- Pr2Zn6Ge3 (P-62m): r2SCAN meta-GGA mean phonon frequency ⟨ω⟩ for Pr atoms 110 1/cm, mean phonon frequency ⟨ω⟩ for Zn atoms 131 1/cm, mean phonon frequency ⟨ω⟩ for Ge atoms 168 1/cm
- Ba4MnSb3O12 (Im-3m): r2SCAN+U ⟨ωph⟩ 262 1/cm, TD derived from the average phonon frequency 502 K, largest phonon band gap 43 1/cm, vibrational zero-point energy 48.7 meV atom⁻¹, constant-volume specific heat (Cv, 298 K) 0.368 J/(g K)
- rock-salt titanium mononitride: r2SCAN meta-GGA mean phonon frequency ⟨ω⟩ for Ti atoms 253 1/cm, mean phonon frequency ⟨ω⟩ for N atoms 534 1/cm
- potassium tetraperoxotantalate (I-42m): r2SCAN meta-GGA mean phonon frequency ⟨ω⟩ for K atoms 124 1/cm, mean phonon frequency ⟨ω⟩ for Ta atoms 189 1/cm, mean phonon frequency ⟨ω⟩ for O atoms 410 1/cm